Within r2SCAN+rVV10, the Pb(i)^0 defect in trigonal Ag5SnPbO6 (space group P312) (26-atom cell, μi = μi(pure element)) (remark: doubtful: it includes the strain energy of another functional's geometry) is found to have a defect formation energy of 0.71 eV.
Experiment gives SnO2 (P42/mnm) an electron affinity of 4.3 eV. Within HSE06@PBE, the tetragonal rutile tin dioxide(100) surface (film 11.9 angstroms in thickness) is found to have an electron affinity of 6.40 eV.